formula & symmetry & case & functional & remark & result \\
\hline
Cd4SSeTe2 & R3m & +1.5% biaxial strain in the (0001) plane & PET-OMat-S+D3(BJ) (machine-learned potential) & - & E(ε) − E(0) 3.139 meV/atom; direction-averaged in-plane stress σ$_{ip}$ (positive for tension) 1.087 GPa \\
wurtzite GaAs & - & +1.5% biaxial strain in the (0001) plane & Tersoff (force field) & - & E(ε) − E(0) 4.221 meV/atom; direction-averaged in-plane stress σ$_{ip}$ (positive for tension) 1.964 GPa \\
Sn$_{2}$Si$_{3}$Ge$_{5}$ & R3m & +6.75% shear strain between [010] and [001] & GFN1-xTB (tight binding) & - & E(ε) − E(0) 9.679 meV/atom; σ$_{shear}$ 1.805 GPa \\
CoNi$_{2}$Si$_{6}$ (cobalt nickel silicide) & I4/mmm & +1% biaxial strain in the (110) plane & SevenNet-l3i5 (machine-learned potential) & - & E(ε) − E(0) 0.809 meV/atom; direction-averaged in-plane stress σ$_{ip}$ (positive for tension) 1.008 GPa \\
Ge$_{5}$SiN$_{8}$ & F$\bar{4}$3m & +4.5% uniaxial strain along [111], other dimensions held & PET-OMat-S (machine-learned potential) & - & E(ε) − E(0) 30.59 meV/atom; uniaxial stress (+ tensile, − compressive) 20.94 GPa \\
trigonal Se & P3221 & +0.8% biaxial strain in the (10-10) plane & vdW-DF-cx & - & E(ε) − E(0) 0.620 meV/atom; direction-averaged in-plane stress σ$_{ip}$ (positive for tension) 0.547 GPa \\
Ba$_{2}$LaTaO$_{6}$ (barium lanthanum tantalum oxide) & C2/m & -2% biaxial strain in the (001) plane & PBEsol & - & E(ε) − E(0) 7.537 meV/atom; direction-averaged in-plane stress σ$_{ip}$ (positive for tension) -3.683 GPa \\
K$_{2}$O$_{6}$BrCl & R3m & +3.6% uniaxial strain along [1-100] & PET-OMAD-S+D3(BJ) (machine-learned potential) & - & E(ε) − E(0) 1.015 meV/atom; uniaxial stress (+ tensile, − compressive) 0.640 GPa \\
Ta5NbN6 & Imm2 & +1.6% biaxial strain in the (001) plane & PET-OMat-S (machine-learned potential) & - & E(ε) − E(0) 10.71 meV/atom; direction-averaged in-plane stress σ$_{ip}$ (positive for tension) 9.073 GPa \\
Ga$_{2}$NP & Pm & +2% biaxial strain in the (100) plane & PBEsol & - & E(ε) − E(0) 8.991 meV/atom; direction-averaged in-plane stress σ$_{ip}$ (positive for tension) 4.584 GPa \\
Tl$_{2}$SnCl$_{6}$ (thallium tin chloride) & Fm$\bar{3}$m & -1.2% biaxial strain in the (001) plane & PBEsol & - & E(ε) − E(0) 0.681 meV/atom; direction-averaged in-plane stress σ$_{ip}$ (positive for tension) -0.352 GPa \\
Mg4ZnCdO6 & Pm & +1% biaxial strain in the (001) plane & PBEsol & - & E(ε) − E(0) 2.041 meV/atom; direction-averaged in-plane stress σ$_{ip}$ (positive for tension) 3.216 GPa \\
anatase-type ZrO$_{2}$ & I4$_{1}$/amd & +3% uniaxial strain along [001], other dimensions held & r2SCAN & - & E(ε) − E(0) 7.966 meV/atom; uniaxial stress (+ tensile, − compressive) 6.544 GPa \\
Fe$_{4}$Co$_{3}$Pd intermetallic & Im$\bar{3}$m & +1.5% uniaxial strain along [111] & SevenNet-l3i5 (machine-learned potential) & - & E(ε) − E(0) 1.698 meV/atom; uniaxial stress (+ tensile, − compressive) 2.898 GPa \\
SrPbTi$_{2}$O$_{6}$ (strontium lead titanium oxide) & P4/mmm & +1% biaxial strain in the (001) plane & r2SCAN & - & E(ε) − E(0) 2.463 meV/atom; direction-averaged in-plane stress σ$_{ip}$ (positive for tension) 3.513 GPa \\
LaYAl2O6 & I-42m & +1.6% uniaxial strain along [100] & PBE & - & E(ε) − E(0) 2.190 meV/atom; uniaxial stress (+ tensile, − compressive) 4.259 GPa \\
Fe$_{2}$BiAsO$_{6}$ & R3 & +3% biaxial strain in the (0001) plane & PBEsol & doubtful & E(ε) − E(0) 16.70 meV/atom \\
SnSi$_{7}$ (tin silicide) & Pm & -0.5% biaxial strain in the (001) plane & PBE & - & E(ε) − E(0) 0.492 meV/atom; direction-averaged in-plane stress σ$_{ip}$ (positive for tension) -0.720 GPa \\
WO$_{3}$ (tungsten oxide) & Cmcm & -2% uniaxial strain along [100] & PBE & - & E(ε) − E(0) 2.650 meV/atom; uniaxial stress (+ tensile, − compressive) -2.966 GPa \\
39R-SiC & R3m & +1.5% biaxial strain in the (11-20) plane & EDIP (force field) & - & E(ε) − E(0) 7.027 meV/atom; direction-averaged in-plane stress σ$_{ip}$ (positive for tension) 7.154 GPa \\
Ti$_{2}$Pt$_{2}$GeSi & R3m & +1.6% biaxial strain in the (0001) plane, other dimensions held & optB88-vdW & doubtful: it includes the strain energy of another functional's geometry & E(ε) − E(0) 8.639 meV/atom \\
YSc2InN4 & P2/m & +2.25% biaxial strain in the (001) plane, other dimensions held & PBEsol & - & E(ε) − E(0) 16.52 meV/atom; direction-averaged in-plane stress σ$_{ip}$ (positive for tension) 9.682 GPa \\
antiperovskite Ca$_{3}$SnO & - & +1.5% biaxial strain in the (001) plane & r2SCAN & - & E(ε) − E(0) 3.869 meV/atom; direction-averaged in-plane stress σ$_{ip}$ (positive for tension) 1.896 GPa \\
InGaP$_{2}$ (indium gallium phosphide) & Pmn2$_{1}$ & -0.75% biaxial strain in the (001) plane & GFN1-xTB (tight binding) & - & E(ε) − E(0) 0.832 meV/atom; direction-averaged in-plane stress σ$_{ip}$ (positive for tension) -0.742 GPa \\
Y$_{3}$Si$_{6}$N$_{11}$ & P4bm & -2.25% biaxial strain in the (110) plane, other dimensions held & PET-MAD-S 1.6 (machine-learned potential) & - & E(ε) − E(0) 14.45 meV/atom; direction-averaged in-plane stress σ$_{ip}$ (positive for tension) -8.897 GPa \\
ZrSiO$_{4}$ & I4$_{1}$/amd & -3% uniaxial strain along [110] & rigid-ion Morse (force field) & - & E(ε) − E(0) 6.309 meV/atom; uniaxial stress (+ tensile, − compressive) -6.035 GPa \\
WMoO$_{6}$ (tungsten molybdenum oxide) & Pmm2 & -4.5% biaxial strain in the (001) plane, other dimensions held & LDA & - & E(ε) − E(0) 98.62 meV/atom; direction-averaged in-plane stress σ$_{ip}$ (positive for tension) -26.59 GPa \\
W$_{3}$MoB$_{8}$ (tungsten molybdenum boride) & P3m1 & +3.38% shear strain between [11-20] and [1-100] & PET-OMat-S (machine-learned potential) & - & E(ε) − E(0) 7.331 meV/atom; σ$_{shear}$ 7.526 GPa \\
Ti$_{2}$SiGe & C2/m & +2.4% biaxial strain in the (001) plane & RPBE & doubtful & E(ε) − E(0) 8.124 meV/atom \\
ThO2 & Fm-3m & -2% biaxial strain in the (001) plane & r2SCAN & - & E(ε) − E(0) 15.55 meV/atom; direction-averaged in-plane stress σ$_{ip}$ (positive for tension) -8.675 GPa \\
marcasite-type RuSb$_{2}$ & Pnnm & +1% biaxial strain in the (001) plane & TPSS & - & E(ε) − E(0) 4.151 meV/atom; direction-averaged in-plane stress σ$_{ip}$ (positive for tension) 3.115 GPa \\
Hg$_{2}$STe & P$\bar{4}$m2 & +0.5% uniaxial strain along [001] & PET-OMAD-S+D3(BJ) (machine-learned potential) & - & E(ε) − E(0) 0.067 meV/atom; uniaxial stress (+ tensile, − compressive) 0.152 GPa \\